First-principles data

Q: What does r²SCAN+rVV10 give for bis(ethylbenzene)molybdenum adsorbed on amorphous WO₃ slab with a surface OH density of 4.1 per nm², modeling the native oxide on tungsten (1.46 nm² cell) (remark: an electron probably moves on adsorption; one patch of a glass that a learned potential made; the adsorbed molecule is an ion)?
A: The μ_cell(after adsorption) − μ_cell(before adsorption), positive for the positive end outward is 1.89 e Å, the zero-point energy (ZPE) contribution to the adsorption energy is 0.08 eV and the molar entropy of adsorption (harmonic) at 250 °C and 1 bar is -199 J/(mol K).

Q: What does HSE06-D3(BJ)//r²SCAN+rVV10 give for the reaction [C4H9S]* + MoO2Cl2 → Cl* + [C4H9S]MoO2Cl at a full inhibitor layer of butanethiol (bound by BuSH + F* → C4H9S* + HF; 4.2 per nm²), less one molecule per cell, on amorphous HfO₂ slab terminated by 6.7 F per nm² (1.19 nm² cell) (remark: not checked against measurements; from a constrained structure, not a true saddle; one patch of a glass that a learned potential made; the slab has a lower form; the true top may be higher)?
A: The TS energy relative to separated reactants is -0.47 eV and the activation barrier relative to the adsorbed state is 0.65 eV.

Task: estimate the r²SCAN+rVV10 result for bis(cyclopentadienyl)dimethylhafnium adsorbed on disordered RuO2 layer on Ru(0001), with 3.8 OH per nm² (a model of ruthenium's native oxide) (1.57 nm² cell) (remark: a lower, reacted state exists; one patch of a glass that a learned potential made).
Answer: d_min(C_molecule–Ru_surface) 2.11 Å, adsorption-induced elongation of the molecule's longest-stretched Hf-C bond 9 % and net charge of the adsorbed molecule by Bader charge analysis 0.54 e

Task: estimate the transition-state theory on r²SCAN+rVV10 (no better than guessing on published processes) result for the initial uptake of tetrakis(dimethylamido)hafnium with no inhibitor on bare β-Mo2N(001) versus amorphous HfO2 with 6.7 OH per nm² (precursor at 10 Pa) (remark: this method missed its lab check on sticking probabilities; first steps on ideal surfaces, not a film's selectivity; one patch of a glass that a learned potential made; the slab has a lower form; this approach missed its lab check on selectivity; uptake on Mo2N(001) may be too high).
Answer: log10(rate on Mo₂N(001) / rate on HfO₂) at 150 °C 0.0, log10(rate on Mo₂N(001) / rate on HfO₂) at 250 °C 0.0 and log10(rate on Mo₂N(001) / rate on HfO₂) at 350 °C 0.0

Task: estimate the transition-state theory on r²SCAN+rVV10 result for MoO2Cl2 adsorbed on a full inhibitor layer of butanethiol (bound by BuSH → C4H9S* + ½ H2; 6.1 per nm²), less one molecule per cell, on bare W(110) surface (1.48 nm² cell) (remark: not checked against measurements; it binds more strongly between the inhibitors; the adsorbed precursor is ionized, so this holds only at about one per cell; the reference layer relaxed to a lower form; with estimated vibrations).
Answer: Arrhenius activation energy for molecular desorption (400 °C) 0.91 eV, log10(A_des / s⁻¹) for molecular desorption at 400 °C 16.4, common logarithm of k_des in s⁻¹ for the molecularly adsorbed species leaving intact at 250 °C 7.6, common logarithm of k_des in s⁻¹ for the molecularly adsorbed species leaving intact at 400 °C 9.6 and common logarithm of k_des in s⁻¹ for the molecularly adsorbed species leaving intact at 550 °C 10.8

Q: What does optB88-vdW//r²SCAN+rVV10 give for the reaction O-H* + Mo(PhEt)2 → O-Mo(PhEt)(PhEt·H)* (Mo(PhEt)2 = bis(ethylbenzene)molybdenum) on a-Si₂N₂O with mixed termination (1.7 NH₂ + 3.4 OH + 3.4 NH per nm²) (1.18 nm² cell) (remark: r2SCAN+rVV10 missed its lab check on barriers; a higher saddle may lie on the way; a lower path may exist; an unconfirmed saddle; its edge-sharing tetrahedra may be unusually reactive; one patch of a glass that a learned potential made; the slab has a lower form)?
A: The activation barrier relative to the adsorbed state is 1.33 eV and the TS energy relative to separated reactants is 0.19 eV.

Q: What does transition-state theory on optB88-vdW//r²SCAN+rVV10 give for H2 adsorbed on Cu₂O(100) with 5.6 μ-OH/nm² (a copper native-oxide model) bearing the O-MoOCl₃* product of O-H* + MoOCl₄ → O-MoOCl₃* + HCl (1.43 nm² cell, gas at 10 Pa) (remark: not checked against measurements; the precursor's own reaction is doubtful)?
A: The log10 θ_eq of the intact molecule at 250 °C, neglecting reactions is -6.8.

Q: What does r²SCAN+rVV10 give for H2 adsorbed on O-terminated TiN(111) (a complete O layer on the sites of the next N layer, H on a third of the O) carrying the product of O-H* + MoF₆ → O-MoF₅* + HF (0.93 nm² cell)?
A: The μ_cell(after adsorption) − μ_cell(before adsorption), positive for the positive end outward is 0.00 e Å, the adsorbate-induced work function shift is 0.01 eV, the zero-point energy (ZPE) contribution to the adsorption energy is 0.06 eV and the molar entropy of adsorption (harmonic) at 250 °C and 1 bar is -67 J/(mol K).

Q: What does r²SCAN+rVV10 give for the reaction C4H12NOSi* + H* → C4H13NOSi at a full inhibitor layer of bis(dimethylamino)dimethylsilane (bound by SiMe2(NMe2)2 + H* → SiC4H12N* + C2H7N; 2.0 per nm²) on amorphous MoO₃ slab with a surface OH density of 4.1 per nm², modeling the native oxide on molybdenum (1.46 nm² cell) (remark: one patch of a glass that a learned potential made)?
A: The lower bound for the imaginary normal-mode frequency of the first-order saddle point is 1303 cm^-1 and the ZPE correction to E_a is -0.11 eV.

Task: estimate the transition-state theory on r²SCAN+rVV10 (no better than guessing on published processes) result for the initial uptake of bis(2,4-dimethylpentadienyl)ruthenium with no inhibitor on bare Pt(111) versus amorphous SiO2 with 4.1 OH per nm² (precursor at 10 Pa) (remark: this method missed its lab check on sticking probabilities; first steps on ideal surfaces, not a film's selectivity; one patch of a glass that a learned potential made; the slab has a lower form; this approach missed its lab check on selectivity; uptake on Pt(111) may be too high; uptake on SiO2 is rough).
Answer: log10(R_Pt(111)/R_SiO₂) for uptake at 150 °C 9.6, log10(R_Pt(111)/R_SiO₂) for uptake at 250 °C 7.8 and log10(R_Pt(111)/R_SiO₂) for uptake at 350 °C 7.3

Task: estimate the transition-state theory on rev-vdW-DF2//r²SCAN+rVV10 result for H2 adsorbed on AlN(0001), with NH2 on three in four of the top Al atoms and NH3 on the rest, carrying the product of RuCpEt(CO)2 → Ru(C5H5)Et(CO)* + CO (1.00 nm² cell, gas at 10 Pa) (remark: not checked against measurements; the polar slab has an unscreened field; the precursor's own reaction is doubtful).
Answer: log10 θ_eq of the intact molecule at 250 °C, neglecting reactions -7.0

Task: estimate the transition-state theory on ωB97M-V//r²SCAN+rVV10 result for the reaction Si-H* + Hf(NEtMe)4 → Si-Hf(NEtMe)3* + HNEtMe (Hf(NEtMe)4 = tetrakis(ethylmethylamido)hafnium) on Si(110):H with one Si–H bond per top-layer atom (1.25 nm² cell, gas at 10 Pa) (remark: r2SCAN+rVV10 missed its lab check on sticking probabilities; a higher saddle may lie on the way).
Answer: log10 of the reaction probability per surface collision at 250 °C -8.4

Task: estimate the transition-state theory on optB88-vdW//r²SCAN+rVV10 result for the reaction [C4H9S]* + TiBr4 → Br* + [C4H9S]TiBr3 at a full inhibitor layer of butanethiol (bound by BuSH → C4H9S* + ½ H2; 6.1 per nm²), less one molecule per cell, on bare Cu(111) surface (1.48 nm² cell, gas at 10 Pa) (remark: not checked against measurements; from a constrained structure, not a true saddle; the top may be a constrained point on the way into the layer; with estimated vibrations).
Answer: common logarithm of the forward reaction rate coefficient (per second, from the adsorbed state) at 400 °C 2.4 and log10 of the reaction probability per surface collision at 400 °C -8.2

Task: estimate the r²SCAN+rVV10 result for the reaction Hf(NMe2)4 → C8H23HfN4* + H* (by C-H scission, on the surface's metal atoms; Hf(NMe2)4 = tetrakis(dimethylamido)hafnium) at a full inhibitor layer of butanethiol (bound by BuSH → C4H9S* + ½ H2; 5.0 per nm²) on Mo(110) + (2×1)-O(3-fold hollow) at θ = 1/2 (1.82 nm² cell) (remark: an unconfirmed saddle; its electronic state is in doubt).
Answer: C–H distance of the forming or breaking bond in the activated complex 2.25 Å, H–Mo distance of the forming or breaking bond in the activated complex 1.77 Å and C–Mo distance of the forming or breaking bond in the activated complex 3.59 Å

Task: estimate the transition-state theory on r²SCAN+rVV10 result for the reaction Mo(C6H6)2 → C12H11Mo* + H* (by C-H scission) on native cobalt oxide, modelled as wurtzite CoO(0001) with 5.7 bridging OH/nm² (1.40 nm² cell, gas at 10 Pa) (remark: this method missed its lab check on sticking probabilities; a lower path may exist; with estimated vibrations).
Answer: lg(A/s⁻¹) for the forward reaction of the adsorbed reactant, T = 250 °C 12.9 and common logarithm of the forward reaction rate coefficient (per second, from the adsorbed state) at 250 °C -4.3

Q: What does transition-state theory on rev-vdW-DF2//r²SCAN+rVV10 give for the reaction MoOF3* + H2 → MoHOF2* + HF on amorphous Ta₂O₅ with 4.7 OH nm⁻² after the reaction O-H* + MoOF₄ → O-MoOF₃* + HF (1.27 nm² cell, gas at 10 Pa) (remark: not checked against measurements; an unconfirmed saddle; one patch of a glass that a learned potential made; the precursor's own reaction is doubtful; the slab has a lower form; with estimated vibrations)?
A: The Arrhenius activation energy at 250 °C, relative to the adsorbed state is 1.23 eV, the common logarithm of the forward reaction rate coefficient (per second, from the adsorbed state) at 250 °C is -0.7 and the log10 of the reaction probability per surface collision at 250 °C is -14.6.

Q: What does transition-state theory on optB88-vdW//r²SCAN+rVV10 give for tricarbonyl(trimethylenemethane)ruthenium adsorbed on Co(0001), with a full layer of H in fcc hollows (0.84 nm² cell) (remark: not checked against measurements; another reaction may be faster)?
A: The Arrhenius activation energy for molecular desorption (250 °C) is 0.47 eV, the common logarithm of k_des in s⁻¹ for the molecularly adsorbed species leaving intact at 150 °C is 11.1, the common logarithm of k_des in s⁻¹ for the molecularly adsorbed species leaving intact at 250 °C is 12.2 and the common logarithm of k_des in s⁻¹ for the molecularly adsorbed species leaving intact at 350 °C is 12.9.

Task: estimate the rev-vdW-DF2//r²SCAN+rVV10 result for the reaction O-H* + RuO4 → O-RuO3(OH)* on amorphous Al₂O₃ surface with an OH density of 7.2 nm⁻² (1.11 nm² cell) (remark: r2SCAN+rVV10 missed its lab check on barriers; one patch of a glass that a learned potential made; the slab has a lower form).
Answer: TS energy relative to separated reactants 0.77 eV

Q: What does HSE06-D3(BJ)//r²SCAN+rVV10 give for the reaction RuCp2 → Ru(C5H5)* + C5H5* (RuCp2 = bis(cyclopentadienyl)ruthenium) on Si₀.₅Ge₀.₅(100)-2×1 surface with one hydrogen atom bonded to each end of every dimer (1.22 nm² cell) (remark: not checked against measurements; one random arrangement of the alloy; other bonds change too)?
A: The reaction energy from the separated reactants to the adsorbed products, with the surface annealed is 1.37 eV.

Q: What does transition-state theory on optB88-vdW//r²SCAN+rVV10 give for the reaction Hf(MeCp)2Me2 → C14H19Hf* + H* (by C-H scission; Hf(MeCp)2Me2 = dimethylbis(methylcyclopentadienyl)hafnium) on bare C54-TiSi₂(001) slab (1.57 nm² cell, gas at 10 Pa) (remark: r2SCAN+rVV10 missed its lab check on sticking probabilities; the slab has a lower form)?
A: The log10 of the reaction probability per surface collision at 250 °C is 0.0.

Q: What does ωB97M-V//r²SCAN+rVV10 give for the reaction [C2H3O2]* + Mo(MeCp)(CO)2(NO) → [C2H3O2]Mo(MeCp)(CO)(NO)* + CO (Mo(MeCp)(CO)2(NO) = dicarbonyl(methylcyclopentadienyl)(nitrosyl)molybdenum) at a full inhibitor layer of acetic acid (bound by AcOH + OH* → C2H3O2* + H2O; 3.4 per nm²), less one molecule per cell, on amorphous SiO₂ surface with an OH density of 4.1 nm⁻² (1.45 nm² cell) (remark: not checked against measurements; from a constrained structure, not a true saddle; one patch of a glass that a learned potential made; the slab has a lower form)?
A: The TS energy relative to separated reactants is 0.57 eV and the activation barrier relative to the adsorbed state is 1.43 eV.

Q: What does r²SCAN+rVV10 give for tetrakis(tert-butoxo)hafnium adsorbed on bare NiAl(110) surface (0.92 nm² cell) (remark: crowded by its periodic images)?
A: The d_min(O_molecule–Al_surface) is 1.90 Å, the d_min(Hf_molecule–Al_surface) is 3.12 Å, the d_min(Hf_molecule–Ni_surface) is 3.06 Å, the adsorption-induced elongation of the molecule's longest-stretched Hf-O bond is 10 % and the net charge of the adsorbed molecule by Bader charge analysis is -0.56 e.

Q: What does HSE06-D3(BJ)//r²SCAN+rVV10 give for the reaction Ru(cymene)(chd·H)* + H2 → RuH(cymene)* + chd·H2 on amorphous Si3N4 with 4.3 NH2 and 4.3 NH per nm², carrying the product of N-H* + Ru(cymene)(chd) → N-Ru(cymene)(chd·H)* (1.16 nm² cell) (remark: not checked against measurements; its edge-sharing tetrahedra may be unusually reactive; one patch of a glass that a learned potential made; the reference surface relaxed to a lower form; the slab has a lower form; the surface rearranged as it relaxed)?
A: The reaction energy including product desorption, relative to the separated reactants is 1.13 eV.

Task: estimate the transition-state theory on ωB97M-V//r²SCAN+rVV10 result for the reaction Ge-H* + SiCl4 → Ge-SiCl3* + HCl on Ge(100)-2×1:H, with a single H on every dimer atom (1.28 nm² cell, gas at 10 Pa) (remark: r2SCAN+rVV10 missed its lab check on sticking probabilities; with estimated vibrations).
Answer: common logarithm of the forward reaction rate coefficient (per second, from the adsorbed state) at 250 °C -7.2

Task: estimate the transition-state theory on rev-vdW-DF2//r²SCAN+rVV10 result for the reaction Mo(CO)6 → Mo(CO)5* + CO* on CoSi₂(111) (bare, Si-Co-Si termination) (1.10 nm² cell, gas at 10 Pa) (remark: this method missed its lab check on sticking probabilities; a higher saddle may lie on the way; a lower, reacted state exists; includes a rearrangement of the surface; other bonds change too; the adsorbed molecule has a nearly broken bond; the product can fall back, so it assumes a further step that takes 1 s).
Answer: log10(r_net / s⁻¹) per site at 150 °C, competing reactions neglected -1.7, log10(r_net / s⁻¹) per site at 250 °C, competing reactions neglected -4.4, log10(r_net / s⁻¹) per site at 350 °C, competing reactions neglected -6.3 and log10(r_net / s⁻¹) per site at 450 °C, competing reactions neglected -7.6

Task: estimate the transition-state theory on rev-vdW-DF2//r²SCAN+rVV10 (no better than guessing on published processes) result for the initial uptake of bis(ethylcyclopentadienyl)ruthenium with no inhibitor on Ge(100)-(2×1), with one H on each dimer atom versus methylated amorphous SiO2 (a model of SiOCH), with 2.8 Si-CH3 and 1.4 OH per nm² (precursor at 10 Pa) (remark: this method missed its lab check on sticking probabilities; first steps on ideal surfaces, not a film's selectivity; one patch of a glass that a learned potential made; the slab may have a lower form; this approach missed its lab check on selectivity; uptake on SiOCH may be too high).
Answer: log10 of the uptake rate on H-terminated Ge normalized to that on SiOCH at 250 °C 1.9 and log10 of the uptake rate on H-terminated Ge normalized to that on SiOCH at 350 °C 1.8

Q: What does optB88-vdW//r²SCAN+rVV10 give for tricarbonyl(trimethylenemethane)ruthenium adsorbed on a full inhibitor layer of (dimethylamino)trimethylsilane (bound by SiMe3(NMe2) → SiC5H14N* + ½ H2; 2.0 per nm²), less one molecule per cell, on bare Rh(111) (0.99 nm² cell) (remark: not checked against measurements; crowded by its periodic images; its electronic state is in doubt; r2SCAN+rVV10's magnetism here may be an artefact; the inhibitors move aside, over an unknown barrier)?
A: The molecular adsorption energy, E(surface + molecule) − E(surface) − E(molecule) is -2.73 eV.

Q: What does r²SCAN+rVV10 give for H2O adsorbed on a full inhibitor layer of 1-hexyne (bound by BuCCH → C6H9* + ½ H2; 6.3 per nm²) on bare Ru(0001) surface (1.57 nm² cell)?
A: The shortest H–H distance between the molecule and the surface is 2.04 Å and the net charge of the adsorbed molecule by Bader charge analysis is -0.01 e.

Q: What does r²SCAN+rVV10 give for MoO2Cl2 adsorbed on hydroxylated rutile SnO₂(110) (4.7 terminal and 4.7 bridging OH per nm²) (1.29 nm² cell) (remark: sensitive to the slab's thickness)?
A: The μ_cell(after adsorption) − μ_cell(before adsorption), positive for the positive end outward is -0.66 e Å, the zero-point energy (ZPE) contribution to the adsorption energy is 0.02 eV and the molar entropy of adsorption (harmonic) at 250 °C and 1 bar is -185 J/(mol K).

Q: What does RPBE//r²SCAN+rVV10 give for the reaction BuSH → SH* + C4H9* (BuSH = butanethiol) on bare TaN(100) (cubic, distorted) (1.54 nm² cell) (remark: not checked against measurements; a structure isn't fully relaxed; its electronic state is in doubt; the ideal slab's distortion is peculiar to this cell)?
A: The reaction energy from the separated reactants to the adsorbed products, with the surface annealed is -1.14 eV.

Q: What does r²SCAN+rVV10 give for the reaction Ru(EtCp)2 → C14H17Ru* + H* (by C-H scission, with the H going to the surface's N; Ru(EtCp)2 = bis(ethylcyclopentadienyl)ruthenium) on bare tetragonal W2N(001), of the β-Mo2N type (1.46 nm² cell) (remark: the slab has a lower form)?
A: The interatomic distance across the newly formed H–N bond in the relaxed product is 1.02 Å.

Task: estimate the transition-state theory on HSE06-D3(BJ)//r²SCAN+rVV10 (no better than guessing on published processes) result for the initial uptake of (cyclopentadienyl)tris(dimethylamido)hafnium with no inhibitor on Si(100)-(2×1), with one NH2 and one H on each dimer, and every NH2 on the same side of the row versus amorphous SiO2 with 4.1 OH per nm² (precursor at 10 Pa) (remark: r2SCAN+rVV10 missed its lab check on sticking probabilities; first steps on ideal surfaces, not a film's selectivity; one patch of a glass that a learned potential made; the slab has a lower form; this approach missed its lab check on selectivity).
Answer: log₁₀ uptake-rate ratio, nitrided Si to SiO₂, at 150 °C -6.1, log₁₀ uptake-rate ratio, nitrided Si to SiO₂, at 250 °C -6.6 and log₁₀ uptake-rate ratio, nitrided Si to SiO₂, at 350 °C -7.0